First-principles data

At the DFT-r2SCAN level, a (101) slab of Ir$_3$La$_2$Sb$_4$ (Pnma, #62) (La termination above LaSb, a half layer of Ir and Sb) shows an E$_{vac}$ − E$_F$ of 3.0 eV.

At the DFT-r2SCAN level, a (101) slab of AgPtMg$_2$Ba (I4mm, #107) (a half layer of Ba termination above Mg) shows an E$_{vac}$ − E$_F$ of 2.3 eV.